Computed values

Sc4InAl [Amm2]
functional: GGA-PBEsol
mean atomic volume: 22 Å³ per atom

CaBi2O4 [C2/m]
functional: HSE
mean atomic volume: 18 Å³ per atom

Mg2NiAg [P4/mmm]
functional: r²SCAN
mean atomic volume: 16 Å³ per atom

V3MoGe8 [Immm]
functional: GGA-PBEsol
mean atomic volume: 14 Å³ per atom

CoCu5Sn6 [R-3]
functional: GGA-PBEsol
mean atomic volume: 18 Å³ per atom

Mg2MnPd3 [P-3m1]
functional: r²SCAN
remark: not the ground state
mean atomic volume: 15 Å³ per atom

MoRu3Al2 [P4/mmm]
functional: r²SCAN
mean atomic volume: 14 Å³ per atom

VCo [Pm-3m]
functional: r2SCAN+rVV10
mean atomic volume: 12 Å³ per atom

CaY2Se4 [Imma]
functional: PET-OMAD-S (machine-learned potential)
mean atomic volume: 27 Å³ per atom

Na2AgCl3 [I4/mmm]
functional: HSE
mean atomic volume: 22 Å³ per atom

Fe3PtNi2 [Cmmm]
functional: EAM (force field)
mean atomic volume: 12 Å³ per atom

Ba4SbS2 [Cmcm]
functional: PET-OMat-S (machine-learned potential)
mean atomic volume: 39 Å³ per atom

Ti3CrMn4 [P4/mmm]
functional: r²SCAN
remark: doubtful
mean atomic volume: 14 Å³ per atom

AuSn2Sb [R-3m]
functional: GGA-PBEsol
mean atomic volume: 25 Å³ per atom

Sc2Fe3Si [P63/mmc]
functional: SevenNet-0 (machine-learned potential)
mean atomic volume: 14 Å³ per atom

CaLa2ThN4 [I4/mmm]
functional: GGA-PBEsol
mean atomic volume: 17 Å³ per atom